We ran r2SCAN + SOC + Boltzmann transport with a constant relaxation time on C15 SrPt₂ (relaxed using the r2SCAN functional) (remark: the same calculation in r2SCAN missed its lab check on Hall coefficients for a constant mean free path; the mean Hall coefficient's sign depends on the scattering that is assumed) and found that its ordinary Hall coefficient R_0 in the weak-field limit at 295 K (negative for electron-like carriers) is 2.31 ×10⁻¹⁰ m³/C.
When cubic copper zirconium sulfide (CuZr₂S₄) (space group #227) (relaxed using the r2SCAN functional) is calculated with r2SCAN + Boltzmann transport with a constant relaxation time (remark: this method missed its lab check on Hall coefficients for a constant mean free path), the ordinary Hall coefficient R_0 in the weak-field limit at 295 K (negative for electron-like carriers) is -6.47 ×10⁻¹⁰ m³/C.
When copper is calculated with PBEsol + Boltzmann transport with electron-phonon scattering (remark: the same calculation in r2SCAN missed its lab check on Hall coefficients for a constant mean free path), the ordinary Hall coefficient R_0 in the weak-field limit at 295 K (negative for electron-like carriers) is -0.389 ×10⁻¹⁰ m³/C and the 295 K carrier Hall mobility (phonon scattering only) is 24 cm2/V·s.
When monoclinic molybdenum arsenide (Mo₂As₃) (space group #12) (r2SCAN-optimized geometry with lattice parameters b < c < a) is calculated with PBEsol + Boltzmann transport with a constant mean free path (remark: the same calculation in r2SCAN missed its lab check; a component's sign depends on the scattering that is assumed; so anisotropic that a polycrystal's value can lie far from the mean), the direction-averaged ordinary low-field Hall coefficient R_H at 295 K (negative for electrons) is 3.17 ×10⁻¹⁰ m³/C.
We ran HSE06 + Boltzmann transport with a constant mean free path on NaGe6As6 (space group C2/m) (r2SCAN structure, axes b < c < a) (remark: the same calculation in r2SCAN missed its lab check; a component's sign depends on the scattering that is assumed; so anisotropic that a polycrystal's value can lie far from the mean) and found that its direction-averaged ordinary low-field Hall coefficient R_H at 295 K (negative for electrons) is -10.7 ×10⁻¹⁰ m³/C.
We ran PBEsol + Boltzmann transport with a constant relaxation time on hexagonal intermetallic YZnGa (space group #194) (relaxed using the r2SCAN functional) (remark: the same calculation in r2SCAN missed its lab check on Hall coefficients for a constant mean free path; a component's sign depends on the scattering that is assumed) and found that its ordinary R_H at 295 K (H ∥ a, low-field limit, negative if electron-like) is 2.34 ×10⁻¹⁰ m³/C, its R_H (ordinary, B → 0, B ∥ c, T = 295 K, negative if electron-like) is 3.82 ×10⁻¹⁰ m³/C and its direction-averaged ordinary low-field Hall coefficient R_H at 295 K (negative for electrons) is 2.83 ×10⁻¹⁰ m³/C.
We ran r2SCAN + Boltzmann transport with a constant relaxation time on cubic intermetallic LiPt₂ (space group #227) (relaxed using the r2SCAN functional) (remark: this method missed its lab check on Hall coefficients for a constant mean free path) and found that its ordinary Hall coefficient R_0 in the weak-field limit at 295 K (negative for electron-like carriers) is 1.96 ×10⁻¹⁰ m³/C.
When pašavaite (Pd₃Pb₂Te₂) (r²SCAN meta-GGA geometry, axes labelled b, c, a from longest to shortest) is calculated with PBEsol + Boltzmann transport with a constant mean free path (remark: the same calculation in r2SCAN missed its lab check), the ordinary R_H at 295 K (H ∥ a, low-field limit, negative if electron-like) is 2.91 ×10⁻¹⁰ m³/C, the ordinary low-field Hall coefficient R_H for B ∥ b at 295 K (negative for electrons) is -5.73 ×10⁻¹⁰ m³/C, the R_H (ordinary, B → 0, B ∥ c, T = 295 K, negative if electron-like) is -5.86 ×10⁻¹⁰ m³/C and the direction-averaged ordinary low-field Hall coefficient R_H at 295 K (negative for electrons) is -2.89 ×10⁻¹⁰ m³/C.
We ran PBEsol + Boltzmann transport with a constant mean free path on rhombohedral LuHCl (space group #166) (relaxed using the r2SCAN functional) (remark: the same calculation in r2SCAN missed its lab check; without dispersion, so weakly bound layers or chains may lie too far apart; a component's sign depends on the scattering that is assumed; so anisotropic that a polycrystal's value can lie far from the mean; numerically unsure, as it hardly conducts in one direction) and found that its ordinary R_H at 295 K (H ∥ a, low-field limit, negative if electron-like) is -56.7 ×10⁻¹⁰ m³/C, its R_H (ordinary, B → 0, B ∥ c, T = 295 K, negative if electron-like) is -22.3 ×10⁻¹⁰ m³/C and its direction-averaged ordinary low-field Hall coefficient R_H at 295 K (negative for electrons) is -45.3 ×10⁻¹⁰ m³/C.
We ran PBEsol + Boltzmann transport with a constant relaxation time on orthorhombic intermetallic YNiAl₄ (space group #63) (r²SCAN meta-GGA geometry, axes labelled b, c, a from longest to shortest) (remark: the same calculation in r2SCAN missed its lab check on Hall coefficients for a constant mean free path; so anisotropic that a polycrystal's value can lie far from the mean) and found that its ordinary R_H at 295 K (H ∥ a, low-field limit, negative if electron-like) is 3.36 ×10⁻¹⁰ m³/C, its ordinary low-field Hall coefficient R_H for B ∥ b at 295 K (negative for electrons) is 0.432 ×10⁻¹⁰ m³/C, its R_H (ordinary, B → 0, B ∥ c, T = 295 K, negative if electron-like) is 1.12 ×10⁻¹⁰ m³/C and its direction-averaged ordinary low-field Hall coefficient R_H at 295 K (negative for electrons) is 1.64 ×10⁻¹⁰ m³/C.
When CsCl-type AuZn (relaxed using the r2SCAN functional) is calculated with LAK + Boltzmann transport with a constant mean free path (remark: the same calculation in r2SCAN missed its lab check; the lattice has imaginary phonons at 295 K in one or more functionals), the ordinary Hall coefficient R_0 in the weak-field limit at 295 K (negative for electron-like carriers) is 0.424 ×10⁻¹⁰ m³/C.
When orthorhombic AuTe₂I (space group #51) (r2SCAN-optimized geometry with lattice parameters b < c < a) is calculated with r2SCAN + SOC + Boltzmann transport with a constant mean free path (remark: the same calculation in r2SCAN missed its lab check; without dispersion, so weakly bound layers or chains may lie too far apart; its Fermi surface is small, so slight doping could change this greatly; so anisotropic that a polycrystal's value can lie far from the mean), the ordinary R_H at 295 K (H ∥ a, low-field limit, negative if electron-like) is 56.9 ×10⁻¹⁰ m³/C, the ordinary low-field Hall coefficient R_H for B ∥ b at 295 K (negative for electrons) is -309 ×10⁻¹⁰ m³/C, the R_H (ordinary, B → 0, B ∥ c, T = 295 K, negative if electron-like) is -72.5 ×10⁻¹⁰ m³/C and the direction-averaged ordinary low-field Hall coefficient R_H at 295 K (negative for electrons) is -108 ×10⁻¹⁰ m³/C.
When tetragonal intermetallic ZrGa (space group #141) (relaxed using the r2SCAN functional) is calculated with r2SCAN + SOC + Boltzmann transport with a constant relaxation time (remark: the same calculation in r2SCAN missed its lab check on Hall coefficients for a constant mean free path; the mean Hall coefficient's sign depends on the scattering that is assumed; so anisotropic that a polycrystal's value can lie far from the mean), the ordinary R_H at 295 K (H ∥ a, low-field limit, negative if electron-like) is 0.726 ×10⁻¹⁰ m³/C, the R_H (ordinary, B → 0, B ∥ c, T = 295 K, negative if electron-like) is 0.911 ×10⁻¹⁰ m³/C and the direction-averaged ordinary low-field Hall coefficient R_H at 295 K (negative for electrons) is 0.788 ×10⁻¹⁰ m³/C.
When tetragonal yttrium aluminum carbide (Y₅Al₃C₄) (space group #127) (relaxed using the r2SCAN functional) is calculated with r2SCAN + SOC + Boltzmann transport with a constant mean free path (remark: the same calculation in r2SCAN missed its lab check), the ordinary R_H at 295 K (H ∥ a, low-field limit, negative if electron-like) is -5.19 ×10⁻¹⁰ m³/C, the R_H (ordinary, B → 0, B ∥ c, T = 295 K, negative if electron-like) is -12.6 ×10⁻¹⁰ m³/C and the direction-averaged ordinary low-field Hall coefficient R_H at 295 K (negative for electrons) is -7.66 ×10⁻¹⁰ m³/C.
When cubic intermetallic ScCu₄In (space group #216) (relaxed using the r2SCAN functional) is calculated with HSE06 + Boltzmann transport with a constant relaxation time (remark: the same calculation in r2SCAN missed its lab check on Hall coefficients for a constant mean free path; the mean Hall coefficient's sign depends on the scattering that is assumed), the ordinary Hall coefficient R_0 in the weak-field limit at 295 K (negative for electron-like carriers) is -184 ×10⁻¹⁰ m³/C.
We ran r2SCAN + Boltzmann transport with a constant mean free path on cubic intermetallic Sc₂Pd (space group #227) (relaxed using the r2SCAN functional) (remark: this method missed its lab check; it has a gap, or nearly one, in some functional, so may be no metal; the bands' parts of the mean Hall coefficient nearly cancel, so unequal scattering could change even its sign) and found that its ordinary Hall coefficient R_0 in the weak-field limit at 295 K (negative for electron-like carriers) is 1.66 ×10⁻¹⁰ m³/C.